When zirconium silicate (F-43m) is calculated with DFT (PBEsol), the enthalpy of formation is -3.1 eV per atom. Experimentally, ZrSiO4 (zircon, I41/amd) has a formation enthalpy of -2033.4 kJ/mol. We ran DFT (PBE) on HfWSiGe (Pmmm) and found that its enthalpy of formation is -0.1 eV per atom. When Sn2AuIn (Fm-3m) is calculated with DFT (PBE), the enthalpy of formation is 0.1 eV per atom. When zinc tin nitride (Ima2) is calculated with PET-OMAD-S (machine-learned potential), the enthalpy of formation is 0.0 eV per atom. When Ta2Zr3MoC6 (P3m1) is calculated with PET-OMAD-S (machine-learned potential), the enthalpy of formation is -0.7 eV per atom. When Na2PtI6 (Fm-3m) is calculated with r2SCAN meta-GGA, the enthalpy of formation is -0.8 eV per atom. We ran PET-OMat-S (machine-learned potential) on PtPdSi4 (R-3m) and found that its enthalpy of formation is -0.2 eV per atom. We ran DFT-LDA on TiSiCSn (Pmn21) (remark: doubtful: it includes the strain energy of another functional's geometry) and found that its enthalpy of formation is 0.1 eV per atom. We ran r2SCAN meta-GGA on Cs2TiWCl6 (P-3m1) (remark: doubtful: it includes the strain energy of another functional's geometry) and found that its enthalpy of formation is -1.5 eV per atom. When Cr2PAs (P-6m2) is calculated with PET-OMat-S (machine-learned potential), the enthalpy of formation is -0.3 eV per atom. We ran DFT-LDA on VSnSe4 (P-3m1) (remark: doubtful: it includes the strain energy of another functional's geometry) and found that its enthalpy of formation is -0.4 eV per atom. When Hf2Mo2S3Te5 (Pm) is calculated with r2SCAN meta-GGA (remark: doubtful: it includes the strain energy of another functional's geometry), the enthalpy of formation is -0.7 eV per atom. We ran vdW-DF-cx on SnSi2O6 (C2) (remark: doubtful: it includes the strain energy of another functional's geometry) and found that its enthalpy of formation is -2.3 eV per atom. We ran r2SCAN meta-GGA on a sheet of GeSb2Se2Te2 (remark: doubtful: it includes the strain energy of another functional's geometry) and found that its enthalpy of formation is -0.1 eV per atom. We ran PBE+U on KLi7Fe2O6 (C2/m) and found that its enthalpy of formation is -1.9 eV per atom. When Hf2Au3In3 (Amm2) is calculated with RPBE, the enthalpy of formation is -0.2 eV per atom. When Hg3PAs (P-6m2) is calculated with SevenNet-l3i5 (machine-learned potential), the enthalpy of formation is 0.2 eV per atom. We ran DFT (PBEsol) on GaAlN2 (P3m1) (P3m1 site ordering, fraction of unlike pairs = 17%) and found that its enthalpy of formation is -1.1 eV per atom. When Li2TaNbO6 (R-3) is calculated with DFT (PBE) (remark: doubtful: it includes the strain energy of another functional's geometry), the enthalpy of formation is -2.6 eV per atom. When Y2GeSiO7 (Cm) is calculated with r2SCAN meta-GGA, the enthalpy of formation is -3.2 eV per atom. When barium germanate (P63mc) is calculated with MACE-MPA-0 (machine-learned potential), the enthalpy of formation is -2.3 eV per atom. When TaZr2MoB8 (Pmmm) is calculated with DFT (PBE) (remark: doubtful: it includes the strain energy of another functional's geometry), the enthalpy of formation is -0.7 eV per atom. When CoPt2PdSi4 (Pm) is calculated with PET-OMat-S (machine-learned potential), the enthalpy of formation is -0.6 eV per atom. We ran PET-OMat-S (machine-learned potential) on Ge3Sn3N8 (P-6) and found that its enthalpy of formation is 0.1 eV per atom.